1. Ba2SrTi3O9 [Pmm2], +1% uniaxial strain along [010]: DFT (PBE) computed band gap 1.86 eV